compound & method & remark & result \\
\hline
Al(CH₃)₂ClF* + TiF₃* → Ti(CH₃)F₃* + Al(CH₃)ClF* step on the (110) surface of Al₃Ti with Al termination & harmonic transition-state theory on optB88-vdW//rev-vdW-DF2 & the same calculation in rev-vdW-DF2 missed its lab check on barriers; a lower minimum lies just before the saddle & log10 of the forward rate constant in s⁻¹ (200 °C, per site at unit coverages) 0.0; log10 of the forward rate constant in s⁻¹ (300 °C, per site at unit coverages) 2.2; log10 of the forward rate constant in s⁻¹ (400 °C, per site at unit coverages) 3.7 \\
the reaction CH3CH2C(O)CHCCC* + O* → CH3CHC(O)CHCCC* + OH* on Ir(211) & harmonic transition-state theory on r²SCAN+rVV10//rev-vdW-DF2 & the same calculation in rev-vdW-DF2 missed its lab check on barriers & log10 of the forward rate constant in s⁻¹ (200 °C, per site at unit coverages) -2.6; log10 of the forward rate constant in s⁻¹ (300 °C, per site at unit coverages) 0.0; log10 of the forward rate constant in s⁻¹ (400 °C, per site at unit coverages) 1.9; log10 of the backward rate constant in s⁻¹ (300 °C, per site at unit coverages) -2.9 \\
bond scission of adsorbed BHCl₂ that gives BHCl* and Cl* on rhodium (211) & harmonic transition-state theory on optB88-vdW//rev-vdW-DF2 & the same calculation in rev-vdW-DF2 missed its lab check on barriers & log10 of the forward rate constant in s⁻¹ (200 °C) 11.2; log10 of the forward rate constant in s⁻¹ (300 °C) 11.5; log10 of the forward rate constant in s⁻¹ (400 °C) 11.7; log10 of the backward rate constant in s⁻¹ (300 °C, per site at unit coverages) 2.9; log10 of the reaction probability per collision from the gas (300 °C) 0.0 \\
the reaction Co(Cp)* → Co(cyclo[CCHCHCHCH])* + H* on Co/Si-terminated CoSi(100) & harmonic transition-state theory on r²SCAN+rVV10//rev-vdW-DF2 & the same calculation in rev-vdW-DF2 missed its lab check on barriers; the slab's lower magnetic state isn't used & log10 of the forward rate constant in s⁻¹ (200 °C) 4.5; log10 of the forward rate constant in s⁻¹ (300 °C) 5.9; log10 of the forward rate constant in s⁻¹ (400 °C) 6.9; log10 of the backward rate constant in s⁻¹ (300 °C, per site at unit coverages) 11.1 \\
AlHCl* → AlCl* + H* on Al/Rh-terminated RhAl(110) & harmonic transition-state theory on RPBE//rev-vdW-DF2 & a bond is so stretched that an adsorbate may be little more than its pieces & log10 of the forward rate constant in s⁻¹ (200 °C) 13.0; log10 of the forward rate constant in s⁻¹ (300 °C) 13.0; log10 of the forward rate constant in s⁻¹ (400 °C) 13.0 \\
dissociation of adsorbed CH₃O into HCHO* and H* on Si-terminated CoSi₂(111) & harmonic transition-state theory on optB88-vdW//rev-vdW-DF2 & the same calculation in rev-vdW-DF2 missed its lab check on barriers & log10 of the forward rate constant in s⁻¹ (200 °C) -0.5; log10 of the forward rate constant in s⁻¹ (300 °C) 1.6; log10 of the forward rate constant in s⁻¹ (400 °C) 3.1; log10 of the backward rate constant in s⁻¹ (300 °C, per site at unit coverages) 6.8 \\
reaction Al(C2H5)3* + TiCpCl3* → Al(C2H5)3Cl* + TiCpCl2* on Al-terminated γ-TiAl(110) & harmonic transition-state theory on optB88-vdW//rev-vdW-DF2 & the same calculation in rev-vdW-DF2 missed its lab check on barriers; only an estimate, as no saddle converged & log10 of the forward rate constant in s⁻¹ (200 °C, per site at unit coverages) 7.6; log10 of the forward rate constant in s⁻¹ (300 °C, per site at unit coverages) 8.1; log10 of the forward rate constant in s⁻¹ (400 °C, per site at unit coverages) 8.5; log10 of the backward rate constant in s⁻¹ (300 °C, per site at unit coverages) 0.6 \\
the reaction Ni(Cp)* → Ni* + (Cp)* on Si-terminated NiSi2(111) & harmonic transition-state theory on optB88-vdW//rev-vdW-DF2 & the same calculation in rev-vdW-DF2 missed its lab check on barriers & log10 of the forward rate constant in s⁻¹ (200 °C) 8.0; log10 of the forward rate constant in s⁻¹ (300 °C) 8.9; log10 of the forward rate constant in s⁻¹ (400 °C) 9.5; log10 of the backward rate constant in s⁻¹ (300 °C, per site at unit coverages) 10.3 \\
dissociation of adsorbed CH₃CCC(CH₃)O into CH₃CCCCH₃* and O* on Al-terminated RuAl(100) & harmonic transition-state theory on optB88-vdW//rev-vdW-DF2 & the same calculation in rev-vdW-DF2 missed its lab check on barriers & log10 of the forward rate constant in s⁻¹ (200 °C) 2.7; log10 of the forward rate constant in s⁻¹ (300 °C) 4.4; log10 of the forward rate constant in s⁻¹ (400 °C) 5.5; log10 of the backward rate constant in s⁻¹ (300 °C, per site at unit coverages) 0.5; log10 of the reaction probability per collision from the gas (300 °C) 0.0 \\
reaction PH* → H* + P* on Mo/N-terminated β-Mo2N(001) & harmonic transition-state theory on rev-vdW-DF2 & this method missed its lab check on barriers; the program warned about an electronic state; the saddle is mainly another motion than the bond's breaking & log10 of the forward rate constant in s⁻¹ (200 °C) 10.0; log10 of the forward rate constant in s⁻¹ (300 °C) 10.6; log10 of the forward rate constant in s⁻¹ (400 °C) 11.0 \\
the reaction Ti(CH2)Cl3* → TiCl3* + CH2* on N/Ti-terminated TiN(100) & harmonic transition-state theory on r²SCAN+rVV10//rev-vdW-DF2 & the same calculation in rev-vdW-DF2 missed its lab check on barriers; an earlier saddle may be higher & log10 of the forward rate constant in s⁻¹ (200 °C) -11.1; log10 of the forward rate constant in s⁻¹ (300 °C) -6.9; log10 of the forward rate constant in s⁻¹ (400 °C) -3.9; log10 of the backward rate constant in s⁻¹ (300 °C, per site at unit coverages) 7.2 \\
AlI₂* → AlI* + I* on Al/Ni-terminated NiAl(110) & harmonic transition-state theory on optB88-vdW//rev-vdW-DF2 & the same calculation in rev-vdW-DF2 missed its lab check on barriers & log10 of the forward rate constant in s⁻¹ (200 °C) 10.9; log10 of the forward rate constant in s⁻¹ (300 °C) 11.1; log10 of the forward rate constant in s⁻¹ (400 °C) 11.3; log10 of the backward rate constant in s⁻¹ (300 °C, per site at unit coverages) 11.0 \\
the reaction BH2OH* → BH2* + OH* on Mo(111) & harmonic transition-state theory on optB88-vdW//rev-vdW-DF2 & the same calculation in rev-vdW-DF2 missed its lab check on barriers & log10 of the forward rate constant in s⁻¹ (200 °C) 9.9; log10 of the forward rate constant in s⁻¹ (300 °C) 10.5; log10 of the forward rate constant in s⁻¹ (400 °C) 10.9; log10 of the backward rate constant in s⁻¹ (300 °C, per site at unit coverages) 5.8; log10 of the reaction probability per collision from the gas (300 °C) 0.0 \\
reaction Pt(CH3)2(Cp)* → Pt(CH3)2* + (Cp)* on Si-terminated PtSi(011) (axes b < a < c) & harmonic transition-state theory on optB88-vdW//rev-vdW-DF2 & the same calculation in rev-vdW-DF2 missed its lab check on barriers; the barrier may be far too high, as the path may not begin at the reactant's lowest pose & log10 of the forward rate constant in s⁻¹ (200 °C) 10.6; log10 of the forward rate constant in s⁻¹ (300 °C) 11.2; log10 of the forward rate constant in s⁻¹ (400 °C) 11.6 \\
bond scission of adsorbed CH₃CH₂CH₂CH that gives CH₃CH₂CH₂C* and H* on tungsten (110) & harmonic transition-state theory on optB88-vdW//rev-vdW-DF2 & the same calculation in rev-vdW-DF2 missed its lab check on barriers & log10 of the forward rate constant in s⁻¹ (200 °C) 11.6; log10 of the forward rate constant in s⁻¹ (300 °C) 12.0; log10 of the forward rate constant in s⁻¹ (400 °C) 12.3; log10 of the backward rate constant in s⁻¹ (300 °C, per site at unit coverages) 3.7 \\
bond scission of adsorbed CH₄ that gives CH₃* and H* on cobalt (0001) & harmonic transition-state theory on RPBE//rev-vdW-DF2 & - & log10 of the forward rate constant in s⁻¹ (200 °C) -1.1; log10 of the forward rate constant in s⁻¹ (300 °C) 1.0; log10 of the forward rate constant in s⁻¹ (400 °C) 2.5; log10 of the backward rate constant in s⁻¹ (300 °C, per site at unit coverages) 6.2; log10 of the reaction probability per collision from the gas (300 °C) -12.1 \\